| formula | case | functional | remark | result |
|---|---|---|---|---|
| hydrogen-passivated silicon (110) surface | reaction SiCl2(g) + H* → SiHCl2* (insertion in a surface bond) at a surface Si atom, 1.25 nm² cell | ωB97M-V//r2SCAN+rVV10 with a CCSD(T) cluster correction | not checked against measurements | activation barrier (from the adsorbed state) 0.72 eV; transition-state energy (relative to the separated reactants) 0.35 eV; reverse barrier 2.17 eV; overall barrier (largest rise from any state to a later one) 0.72 eV |
| SiO2(101) surface (α-cristobalite) bearing 4.9 OH/nm² as single silanols | reaction O-Zr(NMe2)3* + H2O + H2O → O-Zr(NMe2)2(OH)* + HNMe2 + H2O (co-reactant's ligand exchange; following O-H* + Zr(NMe2)4 → O-Zr(NMe2)3* + HNMe2; the grafted Zr is bonded to one O and one OH of the surface), 1.63 nm² cell | r2SCAN+rVV10 | this method missed its lab check on barriers; a barrierless path may exist | activation barrier (from the adsorbed state) 0.21 eV; transition-state energy (relative to the separated reactants) -1.15 eV; reverse barrier (from the adsorbed products) 0.61 eV; overall barrier (largest rise from any state to a later one, desorption included) 1.16 eV |
| amorphous TiO2 with 4.1 OH per 100 Å² of surface | reaction O-H* + hexyne → O-(hexyne·H)* (hexyne = 3-hexyne), 1.46 nm² cell | rev-vdW-DF2//r2SCAN+rVV10 | r2SCAN+rVV10 missed its lab check on barriers; one patch of a glass that a learned potential made; the saddle may be that of another motion | activation barrier (from the adsorbed state) 0.95 eV; transition-state energy (relative to the separated reactants) 0.11 eV |
| NH2/NH-terminated amorphous Si3N4 (4.3 NH2/nm², 4.3 NH/nm²) | reaction N-H* + SiH3(NiPr2) → N-SiH2(NiPr2)* + H2 (SiH3(NiPr2) = (diisopropylamino)silane), 1.16 nm² cell | optB88-vdW//r2SCAN+rVV10 | r2SCAN+rVV10 missed its lab check on barriers; a lower path may exist; its edge-sharing tetrahedra may be unusually reactive; one patch of a glass that a learned potential made; the slab has a lower form | activation barrier (from the adsorbed state) 1.40 eV; transition-state energy (relative to the separated reactants) 0.58 eV |
| 2×1-reconstructed Si0.5Ge0.5(100) surface, one Cl per dimer atom | etch step (*Ge)(*GeCl)(*Si)SiCl + Cl(g) → (*Ge)(*Si)SiCl2 + *GeCl• (Cl• breaking the Si-Ge dimer bond, from the Si side), 1.22 nm² cell | r2SCAN+rVV10 | this method missed its lab check on barriers; no saddle was found; one random arrangement of the alloy; semilocal DFT tends to lower or remove radicals' barriers; the barrier from the intact adsorbed state is unknown | activation barrier (from the start of the path) 0.00 eV |
| amorphous HfO2 with 6.7 OH per nm² | reaction O-H* + Hf(NEtMe)4 → O-Hf(NEtMe)3* + HNEtMe (Hf(NEtMe)4 = tetrakis(ethylmethylamido)hafnium) at a full inhibitor layer of aniline (bound by aniline + OH* → C6H6N* + H2O; 4.2 per nm²), 1.19 nm² cell | rev-vdW-DF2//r2SCAN+rVV10 | not checked against measurements; a surface atom is drawn up, over an unknown barrier; an unconfirmed saddle; crowded by its periodic images; one patch of a glass that a learned potential made | activation barrier (from the adsorbed state) 2.29 eV |
| Ru(0001) (clean surface) | reaction Ta(NtBu)(NMe2)3 → Ta(NtBu)(NMe2)2* + NMe2* (Ta(NtBu)(NMe2)3 = (tert-butylimido)tris(dimethylamido)tantalum), 1.01 nm² cell | RPBE//r2SCAN+rVV10 | r2SCAN+rVV10 missed its lab check on barriers; crowded by its periodic images | activation barrier (from the adsorbed state) 0.26 eV; transition-state energy (relative to the separated reactants) 1.02 eV |
| otherwise clean Si(001)-(2×1) with one subsurface Ga atom directly below the reaction site | reaction H* + H* → H2(g) (recombinative desorption) at neighbouring atoms of two dimers in one row (Si-H and Si-H), 2.36 nm² cell | HSE06-D3(BJ)//r2SCAN+rVV10 | r2SCAN+rVV10 missed its lab check on barriers; a bare dimer is flat rather than buckled in some state | activation barrier 2.12 eV; reverse barrier (from the adsorbed products) 0.08 eV |
| clean Ge(001)-(2×1) | reaction SiH3Cl(g) → SiH2Cl* + H* (dissociative adsorption) at the two atoms of one dimer (bare Ge and bare Ge), 2.56 nm² cell | rev-vdW-DF2//r2SCAN+rVV10 | r2SCAN+rVV10 missed its lab check on barriers | activation barrier (from the adsorbed state) 0.54 eV; transition-state energy (relative to the separated reactants) 0.24 eV; reverse barrier 1.51 eV; overall barrier (largest rise from any state to a later one) 0.54 eV |